First-principles data

We ran r2SCAN+rVV10 on In2SbSe2 (C2/m, no. 12) and found that its net moment is 0.00 μB/atom.